RuRh4Al5 (P4/mmm) was studied in r²SCAN+rVV10, where its formation energy equals -1.1 eV per atom. tetragonal RhSn2 (I4/mcm, #140) was studied in r2SCAN meta-GGA, where its density of states within about 0.2 eV of the Fermi level equals 0.379 states/eV per atom. Within r²SCAN+D4, monoclinic ordered HgTeSe0.5S1.5 (Cm, #8) is found to have a hole mass (harmonic mean over directions) of 0.665 m_e. cubic CuHfInNi (F-43m, #216) was studied in r2SCAN meta-GGA, where its phonon-limited resistivity at 300 K equals 23 μΩ cm.